Task: estimate the DFT-LDA result for MgSn2Br6 (space group P-31m).
Answer: heat of formation -1.22 eV per atom

Task: estimate the DFT (PBE) result for InMnO8V2 (space group C2/m) (remark: doubtful: it includes the strain energy of another functional's geometry).
Answer: heat of formation -2.01 eV per atom